[RPBE-D3//r2SCAN+rVV10] Si₂H₆ on a-Al₂O₃ with 7.2 F per nm², molecularly adsorbed at 0.90 per nm² (remark: not checked against measurements; one small patch, and a learned potential made the glass; the surface is metastable, as it has a lower form): adsorption energy, defined as E(adsorbate/surface) − E(surface) − E(free adsorbate) = -0.56 eV
[RPBE-D3//r2SCAN+rVV10] Sn(NMe2)4 adsorbed on Si(100)-(2×1), with one OH and one H on each dimer, and every OH on the same side of the row, molecularly adsorbed at 0.85 per nm² (remark: not checked against measurements; at best metastable, as a reacted form is lower in r2SCAN+rVV10): adsorption energy, defined as E(adsorbate/surface) − E(surface) − E(free adsorbate) = -1.07 eV